First-principles data

Crystal; System; Method; Remark; Result
the transition state for diffusion of P into the Si-terminated C54-TiSi2(111) surface; axes a < b < c, 1.5 P atoms/nm², between its most stable site up to 2.15 Å deep and that 2.15 to 4.3 Å deep; rev-vdW-DF2; "the clean surface is partly reconstructed; the saddle leads to a state with a displaced host atom"; "max. host atom displacement 0.83 Å; host strain energy E_strain 3.40 eV"
O adsorbed on Ru(10-10); weakest-bound O at 14.4 atoms/nm² (10/cell), most stable site, others still adsorbed; rev-vdW-DF2; metastable, as a structure with a displaced host atom lies lower; "max. host atom displacement (combined effect of all O in the cell) 0.65 Å; host-lattice strain energy per cell due to all O atoms 2.00 eV"